Simulation summary

[revPBE+D3] ceria (cerium(IV) oxide) (Fm-3m, no. 225): highest Γ phonon frequency (with NAC) = 522 cm^-1, LO(Γ) frequency = 522 cm^-1 [experiment: zone-centre LO phonon 585 cm⁻¹ (F1u mode)]